Computed values

Compound & System & Method & Remark & Excess length normal to the domain wall [pm] \\
\hline
180° polarization domain wall on (10-10) in wurtzite-structure ZnO & IDB* (zigzag) inversion domain wall, biaxial strain -3% normal to the polar axis & r2SCAN+rVV10 & this method missed its lab check & 8 \\
180° polarization domain wall on (11-20) in wurtzite-structure BN & armchair-type inversion domain boundary, (0001) biaxial strain -2% & r2SCAN+rVV10 & this method missed its lab check & 2 \\
180° polarization domain wall on (31-40) in wurtzite-structure ZnS & an IDB* broken by a kink at every 3.5 cells, which steps forward by shifting these kinks along, with both directions across the polar axis strained by -4% & r2SCAN+rVV10 & this method missed its lab check & 8 \\